| Crystal | Symmetry | Method | Magnetocrystalline anisotropy K [MJ/m³] | Magnetocrystalline anisotropy energy [meV per magnetic atom] | Spin contribution to the magnetization [T] |
|---|---|---|---|---|---|
| Fe6MnTi5 | Immm | r2SCAN with spin–orbit coupling | 0.039 | 0.0055 | 0.60 |